Computed values

Task: estimate the r2SCAN result for Eu3Ni6Si2 (Im-3m).
Answer: number of interstitial electrons per formula unit 0.03

Q: What does r2SCAN+rVV10 shifted to the HSE06 gap give for C3H5F5N2O2V2 (P21)?
A: The RI (long-wavelength limit) is 1.65, the high-frequency dielectric constant is 2.72, the 589 nm refractive index is 1.67, the Δn (long-wavelength limit) is 0.266, the birefringence Δn at 589 nm is 0.279 and the Abbe value is 48.